Computed values

| Crystal | Symmetry | Case | Theory | Remark | Result | experiment |
|---|---|---|---|---|---|---|
| CdAlCl4 | No. 2 | two-dimensional (2D) nanosheet, 2 layers thick | HSE06+D3 | - | computed smallest direct gap 4.155 eV | - |
| Na4MoN2SO | No. 1 | - | HSE06 | - | computed band gap 3.26 eV | - |
| HfTaSe2Te2 | No. 10 | substitutional Bi impurity at the Hf site, 1 of 4 replaced | r2SCAN+D3(BJ) | - | substitution energy 3.44 eV | - |
| rubidium copper trichloride (RbCuCl3) | No. 139 | (100) face, 10.2 Å thick layer | PBEsol | doubtful: the k-mesh, or the interpolation on it, may be too coarse | work function 6.12 eV | - |
| CaScHf2N4 | No. 74 | - | r2SCAN+D3(BJ)-ATM | - | formation energy -2.00 eV per atom | - |
| MnCo4Pd | No. 10 | substitutional Au impurity at the Pd site, 1 of 6 replaced | PBEsol | - | substitution energy 0.40 eV | - |
| BeSnPAs | Cc | B substituting for Be, 1 in 8 | r2SCAN+D3(BJ)-ATM | - | substitution energy 1.77 eV | - |
| Li3SbNi2O6 | C2/m | (010) surface, 4.5 Å film | LDA+U | - | net magnetic moment 0.33 μB per atom | - |
| titania (TiO2) | No. 152 | substitutional Cl impurity at the O site, 1 of 18 replaced | HSEsol | - | computed widest gap near the Fermi level 4.148 eV; computed gap between filled and empty levels 0.412 eV; net spin moment of the cell 1 μB; largest spin moment on one atom 0.574 μB | undoped TiO2 (phase not stated): band gap = 3.2 eV (pure) |
| RbSbS2 | No. 2 | - | r2SCAN | - | formation energy -0.87 eV per atom | - |
| Pd2AuSn4(10-11) | No. 166 | 11.2 Å thick layer | WC | - | density of states within about 0.2 eV of the Fermi level 0.323 states/eV per atom | - |
| YbHCl | No. 129 | - | r2SCAN | - | volume 16.2 Å³ per atom | - |
| Ni3Sn4 | No. 166 | neutral Ni vacancy (next to 2 Ni and 6 Sn), simulation box of 28 atoms | rev-vdW-DF2 | - | density of states within about 0.4 eV of the Fermi level 0.421 states/eV per atom | - |
| PtNi3Si4 | No. 11 | substitutional Zn impurity at the Si site (next to 6 Ni and 2 Si), 1 of 16 replaced | mBEEF | doubtful: it includes the strain energy of another functional's geometry | substitution energy 0.33 eV | - |
| Ca3N2 | C2/m | (100) surface, 19.4 Å film | HSE06 | - | computed band gap 1.22 eV | bulk Ca3N2 (α, anti-bixbyite, Ia-3): band gap = 1.55 eV |
| Co3Pt | No. 139 | - | PBEsol | - | transverse speed of sound in a polycrystal 2.912 km/s; elastic Debye temperature 426.2 K | - |